r2SCAN+rVV10 run on Pb2As3O6Cl (space group Pnma) finished: electron m* (∥ a) = 0.97 m₀, m_e* along b = 1.2 m₀, electron effective mass along [001] = 1.6 m₀
r2SCAN run on CaRhF6 (space group P312) finished: effective mass of electrons in the (001) plane = 21 m₀
r2SCAN+rVV10 run on CsK2TeCl (space group Cmcm) finished: m_e* along b = 0.36 m₀, electron effective mass along [001] = 0.37 m₀, electron m* (∥ a) = 0.39 m₀
r2SCAN run on TlZn3GaO6 (space group R3m) finished: effective mass of electrons in the (001) plane = 0.21 m₀, electron effective mass along [001] = 0.23 m₀
r2SCAN+rVV10 run on Cs4Sb2S5 (space group Cm) finished: m_e* along b = 1.6 m₀, effective electron mass at 3° to the [101] direction = 1.6 m₀, effective electron mass at 12° to the [10−1] direction = 2.8 m₀
r2SCAN run on RbS2IO8 (space group C2/m) finished: m_e* along b = 0.73 m₀, electron effective mass m_e* at 5° from the (001) normal = 13 m₀
r2SCAN run on Ag2Al2GeS6 (space group C2/m) finished: electron mass 17° off the a-axis = 0.51 m₀, m_e* along b = 0.68 m₀, electron effective mass m_e* at 17° from the (001) normal = 1.7 m₀
r2SCAN+rVV10 run on Cs2BiBr5 (space group Pnma) finished: m_e* along b = 0.87 m₀, electron effective mass along [001] = 2.9 m₀, electron m* (∥ a) = 46 m₀
r2SCAN+rVV10 run on C2H4NaO6P (space group P2/c) finished: m_e* along b = 2.3 m₀, electron effective mass at 10° from the c axis = 11 m₀, electron effective mass at 10° from the normal to the bc plane = 38 m₀
r2SCAN+rVV10 run on Hg2TeO4 (space group C2/c) finished: electron mass 7° off the a-axis = 0.29 m₀, m_e* along b = 0.71 m₀, electron effective mass m_e* at 7° from the (001) normal = 0.86 m₀
r2SCAN run on AgVAsO6 (space group C2/c) finished: m_e* along b = 1.3 m₀, effective electron mass at 23° to the [101] direction = 1.5 m₀, effective electron mass at 14° to the [10−1] direction = 5.1 m₀
r2SCAN run on CaAlAtO6 (space group P-31c) finished: effective mass of electrons in the (001) plane = 0.59 m₀, electron effective mass along [001] = 1.6 m₀
r2SCAN run on BaSeO4 (space group Pnma) finished: m_e* along b = 0.56 m₀, electron effective mass along [001] = 0.58 m₀, electron m* (∥ a) = 0.61 m₀
r2SCAN+rVV10 run on AuSH (space group Aem2) finished: electron m* (∥ a) = 0.47 m₀, electron effective mass along [001] = 0.52 m₀, m_e* along b = 0.54 m₀
r2SCAN+rVV10 run on PaIBr6 (space group C2/m) finished: effective mass of electrons along the ab-plane normal = 0.55 m₀, electron m* (∥ a) = 6.4 m₀
r2SCAN run on K2WO3S (space group C2/m) finished: m_e* along b = 2.9 m₀, effective electron mass at 3° to the [10−1] direction = 3.3 m₀, electron effective mass m_e* at 22° from the (001) normal = 7.5 m₀